Cd4HgSeTe4 [I-4m2] by r2SCAN+rVV10+SOC => formation energy -0.47 eV per atom
Mo2MgS4 [Fd-3m] by DFT-r2SCAN => formation energy -0.72 eV per atom